DFT results

Crystal  System  Method  Remark  ¹¹⁵In NQCC (C_Q) [MHz]  Asymmetry parameter of the nuclear quadrupole interaction
amorphous InGaZnO$_{4}$ generated with a cooling rate of 270 K/ps  In atom (with a share of the trapped electrons; neighbours O at 1.99, 2.20 and 2.21 Å; nearest metal Zn at 2.53 Å; 4.02 Å from the defect) at interstitial H (charge -1; as a hydroxyl; nearest metals Zn at 2.1 Å, Ga at 2.3 Å, Ga at 2.5 Å, In at 2.9 Å and In at 3.2 Å)  r²SCAN  such values missed their lab check, which had only other elements; a learned potential made the glass; metals trap two of the electrons, and in HSE06 such forms are almost never as stable as charge +1; includes a lasting rearrangement of the glass; the sign means little, as η is near 1  367  1